According to transition-state theory on optB88-vdW//r2SCAN+rVV10, the reaction MoO2(acac)2 → C10H13MoO6* + H* (by C-H scission; MoO2(acac)2 = bis(acetylacetonato)dioxomolybdenum) at a full inhibitor layer of acetic acid (bound by AcOH → C2H3O2* + ½ H2; 7.4 per nm²), less one molecule per cell, on bare tungsten(110) (supercell area 1.48 nm², p_gas = 10 Pa) (remark: not checked against measurements; a product has no bond to the surface, and might desorb; assumes that the H is carried off; with estimated vibrations) has a log10(r_net / s⁻¹) per site at 150 °C, competing reactions neglected of -14.3, a log10(r_net / s⁻¹) per site at 250 °C, competing reactions neglected of -12.8 and a log10(r_net / s⁻¹) per site at 350 °C, competing reactions neglected of -11.6. According to optB88-vdW//r2SCAN+rVV10, H2O adsorbed on a full inhibitor layer of CF3COOH (bound by CF3COOH → C2O2F3* + ½ H2; 6.1 per nm²) on bare copper(111) (cell footprint 1.48 nm²) (remark: r2SCAN+rVV10 missed its lab check on layers' densities and losses; includes a rearrangement of the surface) has an adsorption energy for molecular (undissociated) adsorption, negative if favourable of -0.75 eV. According to transition-state theory on optB88-vdW//r2SCAN+rVV10, the reaction Ru(acac)3 → Ru(acac)2* + acac* (Ru(acac)3 = tris(acetylacetonato)ruthenium) at a full inhibitor layer of acetic acid (bound by AcOH → C2H3O2* + ½ H2; 7.6 per nm²), less one molecule per cell, on bare ruthenium(0001) (supercell area 1.57 nm², p_gas = 10 Pa) (remark: not checked against measurements; a surface atom is drawn up, over an unknown barrier; from a constrained structure, not a true saddle; the final products' energy is unknown; with estimated vibrations) has a log10(r_net / s⁻¹) per site at 150 °C, competing reactions neglected of -63.4, a log10(r_net / s⁻¹) per site at 250 °C, competing reactions neglected of -52.6 and a log10(r_net / s⁻¹) per site at 350 °C, competing reactions neglected of -45.3. According to transition-state theory on rev-vdW-DF2//r2SCAN+rVV10, Mo(C6H6)2 adsorbed on clean c-TaN(100), distorted (supercell area 1.54 nm², p_gas = 10 Pa) (remark: not checked against measurements; a lower, reacted state exists; a structure isn't fully relaxed; its electronic state is in doubt; the ideal slab's distortion is peculiar to this cell) has a log10 of the equilibrium site occupancy (fraction of sites) by the intact molecule at 250 °C, neglecting reactions of -4.4. According to transition-state theory on optB88-vdW//r2SCAN+rVV10, the reaction MoO2(acac)* + H2 → MoHO2* + Hacac on amorphous MoO3 with 4.1 OH per nm² (a model of molybdenum's native oxide), carrying the product of O-H* + MoO2(acac)2 → O-MoO2(acac)* + Hacac (supercell area 1.46 nm², p_gas = 10 Pa) (remark: not checked against measurements; from a constrained structure, not a true saddle; one patch of a glass that a learned potential made; the precursor's own reaction is doubtful; with estimated vibrations) has an activation energy for reaction out of the adsorbed state from the Arrhenius equation at 250 °C of 1.49 eV, a log10 of the rate constant from the adsorbed state in s⁻¹ at 250 °C of -3.1 and a log10 of the reaction probability per impingement at T = 250 °C of -19.1. At the optB88-vdW//r2SCAN+rVV10 level, the reaction MoF6 → MoF5* + F* on Mo(110) with a (2×1) overlayer of 0.5 ML O in threefold hollow sites (cell footprint 1.12 nm²) (remark: not checked against measurements) shows a reaction energy with the products still adsorbed, referenced to the separated reactants of -2.05 eV. According to transition-state theory on rev-vdW-DF2//r2SCAN+rVV10, the reaction Ru(acac)3 → Ru(acac)2* + acac* (Ru(acac)3 = tris(acetylacetonato)ruthenium) on bare cobalt(0001) (supercell area 1.47 nm², p_gas = 10 Pa) (remark: this method missed its lab check on sticking probabilities; crowded by its periodic images; from a constrained structure, not a true saddle; the adsorbed molecule has a nearly broken bond; with estimated vibrations) has an activation energy for reaction out of the adsorbed state from the Arrhenius equation at 250 °C of 0.43 eV, a log10 of the rate constant from the adsorbed state in s⁻¹ at 250 °C of 7.5 and a lg(rf / s⁻¹) per site, reverse reaction excluded, T = 250 °C of 4.1. At the transition-state theory on ωB97M-V//r2SCAN+rVV10 level, the reaction Ru(tmm)(CO)3 → RuC7H6O3* (in which the surface's O-H bond parts; Ru(tmm)(CO)3 = tricarbonyl(trimethylenemethane)ruthenium) on hydroxyl-covered (-111) face of monoclinic-phase HfO2 with 2.3 singly coordinated and 2.3 bridging OH species per nm² (supercell area 1.31 nm², p_gas = 10 Pa) (remark: r2SCAN+rVV10 missed its lab check on sticking probabilities; the product can fall back, so it assumes a further step that takes 1 s) shows a log10(r_net / s⁻¹) per site at 150 °C, competing reactions neglected of -5.9, a log10(r_net / s⁻¹) per site at 250 °C, competing reactions neglected of -7.7, a log10(r_net / s⁻¹) per site at 350 °C, competing reactions neglected of -8.9 and a log10(r_net / s⁻¹) per site at 450 °C, competing reactions neglected of -9.7. At the transition-state theory on optB88-vdW//r2SCAN+rVV10 level, the reaction 2 PC4H10O3* → PC4H10O2* + PC4H9O3* + HO* at a full inhibitor layer of butylphosphonic acid (bound by BuPO3H2 → PC4H10O3* + ½ H2; 5.6 per nm²) on clean (100) surface of TiN (cell footprint 1.78 nm²) (remark: r2SCAN+rVV10 missed its lab check on layers' densities and losses; with estimated vibrations) shows a forward activation energy from the Arrhenius equation at 250 °C of 2.60 eV, a log10 k_fwd (k_fwd in s⁻¹) at 250 °C of -11.7 and a lg(rf / s⁻¹) per site, reverse reaction excluded, T = 250 °C of -11.7. At the transition-state theory on r2SCAN+rVV10 level, the reaction Ru(dmbd)(CO)3 → Ru(dmbd)(CO)2* + CO (Ru(dmbd)(CO)3 = tricarbonyl(2,3-dimethylbutadiene)ruthenium) on hydroxylated rutile SnO2 (110) slab with 4.7 terminal OH/nm² and 4.7 bridging OH/nm² (supercell area 1.29 nm², p_gas = 10 Pa) (remark: this method missed its lab check on sticking probabilities; sensitive to the slab's thickness) shows an activation energy for reaction out of the adsorbed state from the Arrhenius equation at 250 °C of 1.42 eV, a log10(ν / s⁻¹) of the reaction out of the adsorbed state at 250 °C of 13.1, a log10 of the rate constant from the adsorbed state in s⁻¹ at 250 °C of -0.6, a common logarithm of the rate coefficient for the reverse process (per second) at 250 °C of 11.2 and a log10 of the reaction probability per impingement at T = 250 °C of -12.9. According to r2SCAN+rVV10, MoO2Cl2 adsorbed on a full inhibitor layer of (dimethylamino)dimethyl(octyl)silane (bound by SiMe2(nOct)(NMe2) + H* → SiC10H23* + C2H7N; 2.7 per nm²) on amorphous Al2O3 film surface with an areal OH density of 7.2/nm² (cell footprint 1.11 nm²) (remark: not checked against measurements; one patch of a glass that a learned potential made; the slab has a lower form) has an adsorption energy for molecular (undissociated) adsorption, negative if favourable of -0.63 eV. According to ωB97M-V//r2SCAN+rVV10, the reaction O-H* + Ru(tmm)(CO)3 → O-Ru(CO)3(tmm·H)* (Ru(tmm)(CO)3 = tricarbonyl(trimethylenemethane)ruthenium) on α-cristobalite SiO2(101) with 4.9 Q³ silanols per nm² (cell footprint 1.63 nm²) (remark: r2SCAN+rVV10 missed its lab check on barriers; the saddle may be that of another motion) has an activation barrier relative to the adsorbed state of 1.33 eV and a ΔETS (vs. separated reactants) of 0.74 eV. According to optB88-vdW//r2SCAN+rVV10, H2 adsorbed on β-Si3N4(0001) with 6.0 OH and 6.0 NH per nm², carrying the product of O-H* + Mo(C6H6)2 → O-Mo(C6H6)(C6H6·H)* (cell footprint 1.50 nm²) (remark: not checked against measurements; the slab has a lower form) has an adsorption energy for molecular (undissociated) adsorption, negative if favourable of -0.11 eV. At the transition-state theory on r2SCAN+rVV10 level, the reaction O-[C6H11]* + HfCl4 → O-HfCl3* + [C6H11]Cl at a full inhibitor layer of 3-hexyne (bound by hexyne + H* → C6H11*; 2.8 per nm²) on wurtzite CoO(0001) with 5.7 bridging OH per nm² (a model of cobalt's native oxide) (1.40 nm² cell, gas at 10 Pa) (remark: not checked against measurements; from a constrained structure, not a true saddle; with estimated vibrations) shows a log10(ν / s⁻¹) of the reaction out of the adsorbed state at 250 °C of 11.7 and a log10 of the rate constant from the adsorbed state in s⁻¹ at 250 °C of -14.9. According to r2SCAN+rVV10, H2O adsorbed on a full inhibitor layer of 3-hexyne (bound by hexyne → C6H9* + ½ H2; 3.0 per nm²) on bare platinum(111) (cell footprint 1.67 nm²) has a dipole moment change per cell upon adsorption (positive end outward = positive) of -0.14 e Å, an adsorption-induced work function change of 0.15 eV, a ZPVE contribution to the adsorption energy of 0.04 eV and a ΔS_ads (harmonic, 250 °C, 1 bar) of -100 J/(mol K). According to transition-state theory on HSE06-D3(BJ)//r2SCAN+rVV10 (no better than guessing on published processes), the initial uptake of (tert-butyl)phosphine with no inhibitor on Si0.5Ge0.5(100)-(2×1) with two H per dimer, one on each atom, compared with amorphous SiO2 at 4.1 OH per nm² (P_prec = 10 Pa) (remark: r2SCAN+rVV10 missed its lab check on sticking probabilities; first steps on ideal surfaces, not a film's selectivity; one patch of a glass that a learned potential made; the limits are for a further step that takes 1 s or no time; the slab has a lower form; this approach missed its lab check on selectivity; uptake on SiO2 may be too low) has a lower limit of log10 of the uptake-rate selectivity for H-terminated SiGe over SiO2 at 400 °C of 4.4, a lower limit of log10 of the uptake-rate selectivity for H-terminated SiGe over SiO2 at 500 °C of 3.4, a lower limit of log10 of the uptake-rate selectivity for H-terminated SiGe over SiO2 at 600 °C of 3.1, a high end of the range of log10 uptake rate ratios for H-capped SiGe over SiO2 at 400 °C of 12.9, a high end of the range of log10 uptake rate ratios for H-capped SiGe over SiO2 at 500 °C of 11.4 and a high end of the range of log10 uptake rate ratios for H-capped SiGe over SiO2 at 600 °C of 10.2. According to optB88-vdW//r2SCAN+rVV10, the reaction [C4H9O3P]H* + HfCl4 → [C4H9O3P]HfCl3* + HCl at a full inhibitor layer of butylphosphonic acid (bound by BuPO3H2 + OH* → PC4H10O3* + H2O; 1.4 per nm²) on amorphous WO3 with 4.1 OH per nm² (a model of tungsten's native oxide) (1.46 nm² cell) (remark: not checked against measurements; an unconfirmed saddle; one patch of a glass that a learned potential made) has a ΔETS (vs. separated reactants) of -0.75 eV and an activation barrier relative to the adsorbed state of 0.47 eV. According to transition-state theory on r2SCAN+rVV10, H2 adsorbed on Si(100)-(2×1), with one H on each dimer atom, carrying the product of Si-H* + Ru(EtCp)(dmpd) → Si-Ru(EtCp)* + Hdmpd (supercell area 1.18 nm², p_gas = 10 Pa) (remark: not checked against measurements; the reference surface relaxed to a lower form) has a log10 of the equilibrium site occupancy (fraction of sites) by the intact molecule at 250 °C, neglecting reactions of -5.0.